First-principles data

We ran HSE06-D3(BJ)//r²SCAN+rVV10 on the etch step Cl(g) → Cl (on its neighbour Si), with the surface's C-Si (the named bond) parted (the first reaction of Cl• near the C-Si dimer bond of (*Si)2(*SiCl)CCl; C in place of the reacting Si atom) on Si(100)-(2×1):Cl with one Cl on each dimer atom (lateral cell area of 1.18 nm²) (remark: not checked against measurements; its electronic state is in doubt; without the halogen atom's spin-orbit coupling) and found that its ΔE_rxn (separated reactants → product) is -2.30 eV.
When an O atom (bonded to 1 In and 2 Ga; 3.87 Å from the defect) at an O vacancy with one H 3.6 Å away (charge -1; as H on metal; the missing O was bonded to 3 In and 1 Ga; the metals nearest to the vacant site are Ga at 1.3 Å, In at 1.7 Å, In at 2.6 Å, In at 2.6 Å and In at 3.7 Å) in amorphous In-Ga oxide (In:Ga = 3:1) is calculated with LAK on r²SCAN geometries (remark: such values missed their lab check; a learned potential made the glass; metals trap two of the electrons, and in HSE06 such forms are almost never as stable as charge +1), the ¹⁷O quadrupole coupling constant (C_Q) is 5.41 MHz.
When the gas-phase proton-transfer reaction PtH2F4 + H2 → PtH3F3 + HF is calculated with CCSD(T)//ωB97X-D3(BJ) (remark: the same calculation in ωB97M-V missed its lab check on transition metals' reaction enthalpies; a species has a lower, rearranged form; strong spin-orbit coupling is left out), the ΔH_r(T = 298 K) is 241.6 kJ/mol.
We ran harmonic transition-state theory on RPBE//rev-vdW-DF2 on the reaction Ti(N(CH3)2)3(Cp)* → Ti(N(CH3)2)3* + (Cp)* on Si-terminated C54-TiSi2(111) precovered with 13.2 H per nm² (simulation cell of 1.82 nm² in the surface plane) (remark: the surface itself rearranges; the layer rearranges into a lower form than its reference; counts from the reactant's rearranged layer; the top may be too high, as its layer is in a higher form than the reactant's; the search may have missed a lower arrangement of the layer; may include a further rebuilding of the surface; may be too fast, as any rise to the separated fragments isn't counted; the reactant is unbound in this method, so this means little) and found that its 200 °C forward rate constant, log10(k/s⁻¹) is -9.2, its 300 °C forward rate constant, log10(k/s⁻¹) is -5.3 and its 400 °C forward rate constant, log10(k/s⁻¹) is -2.6.
We ran r²SCAN+rVV10//rev-vdW-DF2 on CH2NCH2 surface species on a Ni2Al3(10-11) slab with aluminum termination (remark: the same calculation in rev-vdW-DF2 missed its lab check) and found that its ΔE_form with CH4, NH3 and H2 gases as the energy reference is 1.59 eV.
We ran r2SCAN meta-GGA on N on O's site next to Ta on Hf's site in monoclinic HfO2 (space group P21/c) (on the O site with 4 Hf neighbours at a mean 2.20 Å, net spin 0 μB at charge 0 and 1 μB at charge -1) (remark: from an extrapolated curve; such barriers missed their lab check, and real ones can be far lower) and found that its electron capture barrier E_b (classical, CCD, initial charge state q = 0) is 0.06 eV and its Marcus barrier for electron capture in charge state 0 is 0.06 eV.
We ran r2SCAN meta-GGA on decohesion at a (0001) layer of selenium atoms substituting for ruthenium in hexagonal Ru (space group P6_3/mmc) (Se areal density 3.95 nm⁻², i.e. 1 per 4 in-plane primitive cells, uncharged cell, interlayer spacing 2.13 Å at the cut) (remark: not checked against measurements) and found that its change in rigid work of separation per Se atom relative to the pure crystal is -2.52 eV, its maximum traction under rigid separation is 28.8 GPa and its relative change in maximum cleavage stress compared with the pristine crystal is -27.3 %.
We ran HSE06-D3(BJ)//r²SCAN+rVV10 on the ligand transfer F* + SiHCl(CH3)2 → Cl* + SiHF(CH3)2, which hands Cl to a top Li atom (originally bonded to 5 F) on (100) LiF surface (lateral cell area of 1.18 nm²) (remark: not checked against measurements) and found that its pre-reaction adsorption energy, negative for a bound state is -0.57 eV, its reaction energy from the separated reactants to the adsorbed products, before desorption is 0.24 eV and its ΔE (separated reactants → separated products, most stable surface structure found) is -0.20 eV.
When the aqueous cleavage of the Si-Si bond of SiH(OSiH3)(SiH3)-SiH3 (a cluster model of silicon's native oxide) by water (helped by NH3) (3 further explicit waters, etchant at 1 mol/L, associative path) is calculated with ωB97M-V/C-PCM//B3LYP-D4 (remark: this method missed its lab check; the change with temperature is unreliable), the log10(k_Eyring/s⁻¹) per bond at 80 °C with 1 mol/L etchant is 2.2.
We ran r²SCAN+rVV10 on a NiAl(001)/KNbO3(001)/NiAl(001) capacitor (P4mm film, Ni-terminated electrodes) under short-circuit boundary conditions (16 cation planes thick, ending in NbO2 below and KO above, CsCl-type NiAl strained to fit the film, abrupt single-domain model, polarized toward the top interface, reached by spontaneous reversal from the opposite polarity, at the interface that the polarization points away from) (remark: not checked against measurements) and found that its film–electrode spacing, measured from the outermost cations to the first electrode plane is 2.01 angstrom, its interface-plane rumpling on the electrode side is 0.00 angstrom, its Bader charge per unit area of the electrode half nearer the interface is 1.12 e/nm², its mean QTAIM charge of the outermost O atoms in the film is -1.20 e and its max. height of film O above the film's terminating cation layer is 0.10 angstrom.
We ran r²SCAN+rVV10 on (Zn, Zr)-codoped w-GaN with Zn on 8.33% and Zr on 8.33% of cation sites ((0001) film, ε_xx = ε_yy = +2%, single SQS cell (Ga40Zn4Zr4N48)) (remark: not checked against measurements) and found that its static dielectric tensor component ε_11 = ε_22 at constant strain (3 ∥ c) is 11.04 and its ε_33^S (static) is 13.71.
When cyclo[C(CHCH3)CH(O)CHCHCH]_ad + O_ad → cyclo[C(CHCH2)CH(O)CHCHCH]_ad + OH_ad on the (100) surface of Rh is calculated with harmonic transition-state theory on RPBE//rev-vdW-DF2, the 200 °C forward rate constant per site at unit coverages, log10(k/s⁻¹) is 1.7, the 300 °C forward rate constant per site at unit coverages, log10(k/s⁻¹) is 3.5, the 400 °C forward rate constant per site at unit coverages, log10(k/s⁻¹) is 4.8 and the log10 of the reverse rate constant in s⁻¹ at 300 °C, per site at unit coverages is 1.2.
We ran r2SCAN meta-GGA on sphalerite-structure Al0.67Sc0.33N:(Zn,Ti) with 8.33 at.% Zn and 8.33 at.% Ti relative to all cations (fully relaxed, single Al24Sc16Ti4Zn4N48 SQS) (remark: not checked against measurements) and found that its energy referenced to the wurtzite polymorph is 101.4 meV per formula unit.
When the reaction Ni(acnac)* + Cl* + Hacnac(g) → Ni(acnac)2* + HCl(g) (acnac = 4-iminopent-2-en-2-olate) at a top Ni atom (originally bonded to 5 Cl) on (10-14) NiCl2 surface (lateral cell area of 1.44 nm²) is calculated with r²SCAN+rVV10 (remark: not checked against measurements), the reaction energy of ligand uptake is 0.12 eV.
When the first transition state in the aqueous oxidation of the Si-H bond of Si(SiH3)F2-H (a cluster model of silicon) by peracetic acid with HF (3 further explicit waters, etchant at 1 mol/L, its parts already together, multistep oxidation; at this point: Si-O forms and 3 H transfers) is calculated with B3LYP-D4/C-PCM, the Si-H bond distance (bond to the leaving group) is 1.476 angstrom, the magnitude of the unstable-mode frequency is 437 cm^-1, the r(Si–O, forming) is 2.051 angstrom and the angle between the forming bond and the leaving-group bond is 78 °.
We ran DFT (PBEsol) on the Σ19 (331)[1-10] symmetric tilt grain boundary in fcc Ir (T = 0 K, tension along the boundary normal with fixed in-plane cell, bicrystal of 28 sites, 2.7 Å wide at its narrowest, 13 Å boundary separation) (remark: not checked against measurements) and found that its Δσ_ITS relative to the perfect crystal pulled along the same direction in its primitive cell is -21.8 %.